Simulation summary

| Compound | Space group | Case | Method | Result |
|---|---|---|---|---|
| Cs2MgI2Cl2 | I4/mmm | uniaxially strained by -2.25% along [100] | HISS | calculated smallest direct gap 5.035 eV; energy relative to the unstrained cell 1.199 meV/atom; uniaxial stress, positive in tension -0.466 GPa |
| Sr2GeAl7 | P-4m2 | - | DFT-PBEsol | density 3.320 g/cm³; mean distance to the nearest neighbour 2.782 Å; lattice constant a 4.477 Å; lattice constant c 10.90 Å; mean distance from the Ge site to its 4 nearest neighbours 2.638 Å |